Computed values

| formula | space group | system | theory | result |
|---|---|---|---|---|
| Sc-Ni-Ag compound ScNi2Ag | P4/mmm | lutetium at the scandium position, doped with 25% lutetium | DFT-r2SCAN | a-axis lattice constant 3.999 Å; lattice parameter c 3.591 Å; average bond length at the dopant site (12 nearest neighbors) 2.766 Å; relative variation of the volume per atom 1.752 % |
| cesium gold arsenide Cs5AuAs2 | R-3m | - | DFT-r2SCAN | a-axis lattice constant 6.249 Å; lattice parameter c 28.55 Å |